At the hybrid DFT (HSE06) level, Cu1 Hf1 S3 Tl1 in Cmcm, #63 shows a formation energy of -1.1 eV per atom.
At the DFT (r2SCAN) level, In24 O72 Rh1 Si23 in C2, #5 shows a formation energy of -2.3 eV per atom.
According to DFT (r2SCAN), NaCo2Ga3 in Cmcm has a formation energy of -0.2 eV per atom.
According to DFT-LDA, Zr4CoCu in P4/mcc has a formation energy of -0.2 eV per atom.
At the hybrid DFT (HSE06) level, Ag2 Hg2 O12 Te3 in P2_1/c, #14 shows a formation energy of -0.7 eV per atom.
At the r2SCAN+rVV10 level, Ag1 Pt2 Se4 in P2/m, #10 shows a formation energy of -0.3 eV per atom.
At the DFT (r2SCAN) level, NdNiAl4 in Cmcm shows a formation energy of -0.6 eV per atom.
According to DFT (r2SCAN), Cu2 O7 Sr4 in P2_1/c, #14 has a formation energy of -2.2 eV per atom.
According to HSE06+D3, Ag2 Ge1 Hg1 Se4 in I-4, #82 has a formation energy of -0.2 eV per atom.
According to r2SCAN+rVV10, Nb2 O12 Y5 in C2/m, #12 has a formation energy of -3.6 eV per atom.
At the DFT (r2SCAN) level, Ni1 Si31 Ti16 in C2, #5 shows a formation energy of -0.5 eV per atom.
According to DFT (r2SCAN), B1 Er1 Ni4 in P6/mmm, #191 has a formation energy of -0.5 eV per atom.
According to DFT (r2SCAN), In1 N1 Ti4 in P6_3/mmc, #194 has a formation energy of -0.7 eV per atom.
According to DFT (r2SCAN), Cr3Pd13 in I4/mmm has a formation energy of -0.1 eV per atom.
At the r2SCAN+rVV10 level, Ca1 Er2 Te4 in P2/m, #10 shows a formation energy of -1.7 eV per atom.
According to optB86b-vdW, Bi4 Ca1 Te7 in P-3m1, #164 has a formation energy of -0.5 eV per atom.